[HSE] N on O's site in amorphous In-Ga oxide (In:Ga = 1:5), at an O site originally bonded to Ga at 1.91 Å, Ga at 2.06 Å, Ga at 2.07 Å, In at 2.33 Å (remark: a learned potential made the glass; not checked against measurements, and a related check on crystals missed; a single hole may be bound too weakly; one site in one model): effective two-electron correlation energy (U_eff) = -0.52 eV
[HISS] O at an interstitial site in amorphous In-Ga-Zn oxide (In:Ga:Zn = 2:1:3 at. ratio), at a site where it rests at charge 0 as a peroxide ion, with O bonded to Zn at 1.95 Å, Zn at 2.13 Å, In at 2.24 Å, and O bonded to Zn at 2.02 Å, Ga at 2.16 Å, Zn at 2.47 Å (remark: a learned potential made the glass; not checked against measurements, and a related check on crystals missed; a single hole may be bound too weakly; one site in one model; includes a lasting rearrangement of the glass; a lower form of another sort isn't counted): effective two-electron correlation energy (U_eff) = -1.52 eV
[HSE] N on O's site in amorphous In-Ga oxide (In:Ga = 1:2), at an O site originally bonded to Ga at 1.88 Å, Ga at 1.94 Å, Ga at 2.03 Å, Ga at 2.07 Å (remark: a learned potential made the glass; not checked against measurements, and a related check on crystals missed; a single hole may be bound too weakly; one site in one model): effective two-electron correlation energy (U_eff) = -0.48 eV
[HISS] O vacancy near the SiO₂/polar-GaN interfaces, 3.6 Å from the Ga-face GaN (0001) interface (interface 1) into the amorphous SiO₂, bonded to 2 Si (remark: one site in one model; a nearby site is lower; a lower state of another sort isn't counted; not converged with the cell's size; the same calculation in HSE06 missed its lab check): effective U for charge state +1 = -0.10 eV
[r²SCAN] interstitial O in amorphous InGaZnO4 (cooled at 270 K/ps), at a site where it rests at charge 0 as a peroxide ion, with O bonded to Zn at 1.94 Å, Zn at 1.98 Å, and O bonded to Zn at 1.93 Å, In at 2.15 Å (remark: a learned potential made the glass; not checked against measurements, and a related check on crystals missed; a single hole may be bound too weakly; one site in one model): effective two-electron correlation energy (U_eff) = 0.09 eV
[r²SCAN] O at an interstitial site in amorphous In-Ga-Zn oxide (In:Ga:Zn = 3:1:2 at. ratio), peroxo site, q = 0 geometry: d(O–Ga) = 1.86 Å, d(O–In) = 2.27 Å, d(O′–Zn) = 2.02 Å, d(O′–In) = 2.32 Å (remark: a learned potential made the glass; not checked against measurements, and a related check on crystals missed; a single hole may be bound too weakly; one site in one model): effective two-electron correlation energy (U_eff) = -0.51 eV
[HISS] N_O defect in a-In-Ga-Zn-O with a cation ratio of In:Ga:Zn = 1:1:2, at an O site with original Zn–O bonds of 1.97 and 2.07 Å and In–O bonds of 2.13 and 2.29 Å (remark: a learned potential made the glass; not checked against measurements, and a related check on crystals missed; a single hole may be bound too weakly; one site in one model): effective two-electron correlation energy (U_eff) = 0.15 eV
[HISS] silicon vacancy close to the Si(001)/Si₄O₅N₂ interface, Si side of interface 2, 8.9 Å in, site bound to 4 Si (remark: one site in one model; a nearby site is lower; a lower state of another sort isn't counted; a broken-symmetry spin state; the same calculation in HSE06 missed its lab check): effective U for charge state +1 = 0.17 eV, effective U for charge state 0 = 0.86 eV